DFT results

Al diffusion along the Σ17 (410)[001] symmetric tilt grain boundary in fcc Cu by RPBE (remark: the same calculation in r2SCAN missed its lab check; may depend on the cell's width) -> migration barrier of the pair of substitutional Al and a vacancy on Cu sites (along [1-40]) 0.78 eV, migration barrier of the Al interstitial or interstitialcy (along [1-40]) 1.06 eV